Computed values

r2SCAN+rVV10//rev-vdW-DF2 run on BF3/Ir(100) (remark: the same calculation in rev-vdW-DF2 missed its lab check on binding energies) finished: Gibbs adsorption energy within the harmonic approximation at 200 °C and 10 Pa = 0.72 eV, Gibbs adsorption energy within the harmonic approximation at 300 °C and 10 Pa = 0.92 eV, Gibbs adsorption energy within the harmonic approximation at 400 °C and 10 Pa = 1.12 eV